Simulation summary

formula  symmetry  system  method  result
Au2Sc2O3Se3  C2  uniaxial strain ε = -0.5% along [100]  PET-OMAD-S+D3(BJ) (machine-learned potential)  cell volume per atom 17 Å^3/atom
ScBa6Mg  P-6m2  -  PBE  volumetric mass density 3.728 g/cm3; avg. NN distance r_NN 4.021 Å; cell parameter a 8.319 Å; c-axis lattice parameter 6.638 Å; mean distance between the magnesium site and the 12 closest atoms 4.105 Å